Formula & Symmetry & System & Functional & Result \\
\hline
NiCrO4 & No. 63 & neutral vacant O site, oxygen-rich environment & r2SCAN & energy of formation 3.47 eV \\
La7Ir5 & No. 12 & - & r2SCAN+rVV10 & density 9.80 g/cm^3; decomposition energy (negative if stable) 44 meV per atom; E_coh per atom 6.30 eV per atom; N(E_F) 0.57 per eV per atom \\
Zn3In2O6 & No. 1 & - & the study of doping limits (r2SCAN, against HSE06's band edges) & n-type doping limit below the CBM -0.41 eV; lowest Fermi level attainable by p-type doping, referenced to the VBM 1.89 eV \\
Al2Ti5N3 & No. 166 & - & r2SCAN & average volume per atom 12.3 Å³ per atom \\